First-principles data

With SOGGA, we obtain for La₂AuZnSi₂ (lanthanum gold zinc silicide) [P6̄m2] a calculated VBM–CBM gap of 0.0 eV.
With r2SCAN, we obtain for intermetallic Ca₂Cu₃Ga [R3̄m] a volume of 18 Å3/atom.